Simulation summary

compound	space group	system	method	remark	result
VInF3	Pm-3m	-	hybrid DFT (HSE06)	-	V/N 15 Å3/atom
RhGa	Pm-3m	on the lattice of CoGa	DFT (PBEsol)	-	theoretical VBM–CBM gap 0.0 eV
Hg3Cd2BeTe6	P3m1	-	DFT (PBEsol)	-	B0 43 GPa
Cd2BaCs2Se4	C2/m	-	DFT (r2SCAN)	-	low-frequency dielectric constant 10
Al4Cu	I4/mmm	-	DFT (PBEsol)	-	theoretical VBM–CBM gap 0.0 eV
W3Ta2HfC6	P4mm	-	DFT (PBEsol)	-	lowest optical phonon frequency at Γ (imaginary shown as negative) 56.67 cm-1
In4Co	I4/mmm	-	DFT (PBEsol)	-	V/N 22 Å3/atom
PdAl2	Fm-3m	-	DFT (PBEsol)	doubtful	DOS within ~0.4 eV of EF 0.339 states/eV per atom
AlIn2As2Sb	I-4m2	under an applied pressure of 1.5 GPa	PET-MAD-S 1.6 (machine-learned potential)	-	mean κ_lat (T = 300 K) 10.77 W/(m K); κ_lat ⊥ c at 300 K 12.37 W/(m K); average lattice thermal conductivity of the isotopically pure crystal at 300 K 10.80 W/(m K)
Cu2GeSe3	P31m	-	DFT (r2SCAN)	-	DOS within ~0.4 eV of EF 0.440 states/eV per atom; ΔE (vs. Imm2 phase) 81.59 meV atom⁻¹
In3MgBa	I-4m2	(001)-plane biaxial strain: -0.5%	LDA (VWN)	-	DOS within ~0.2 eV of EF 0.332 states/eV per atom
Sn4CuPd2	R-3m	under an applied pressure of 4 GPa	DFT (r2SCAN)	without LO-TO splitting	highest Γ-point phonon frequency 234 cm-1
ordered Cd0.25Hg0.25Zn0.5Te0.25Se0.75	Cm	-	hybrid DFT (HSE06)	-	theoretical VBM–CBM gap 1.1 eV
In2AlGaS4	P1	-	DFT (PBEsol)	without LO-TO splitting	highest Γ-point phonon frequency 465 cm-1
Zr2S	P63/mmc	+1.5% uniaxial strain along [0001]	r²SCAN+SOC	-	V/N 21 Å3/atom
NbTiMn4	F-43m	-	PET-OMat-S (machine-learned potential)	-	longitudinal sound speed in the polycrystalline material 5.568 km s⁻¹; shear sound speed (polycrystalline) 2.551 km s⁻¹; θD from elastic constants 364.4 K
AgNiTi2	P4/mmm	-	DFT (PBEsol)	without LO-TO splitting	highest Γ-point phonon frequency 231 cm-1
Pb2Sn4SiC	I-4	-	DFT (LDA)	-	V/N 26 Å3/atom
RaCd2Sb2	P-3m1	-	hybrid DFT (HSE06)	-	V/N 34 Å3/atom
BiGaMg2O6	R3	(10-10)-plane biaxial strain: -4.5%	PBEsol0	-	theoretical VBM–CBM gap 3.9 eV
La3Y3Bi3Te2Se	Cm	at 2 GPa	HISS	-	theoretical VBM–CBM gap 0.0 eV
Mn6N	P-31m	-	WC	-	DOS within ~0.2 eV of EF 1.071 states/eV per atom
ZnAu2SiS2Te2	C2	-	DFT (r2SCAN)	without LO-TO splitting	highest Γ-point phonon frequency 537 cm-1
CuNa2AsS4	I-42m	-	DFT (PBEsol)	without LO-TO splitting	highest Γ-point phonon frequency 373 cm-1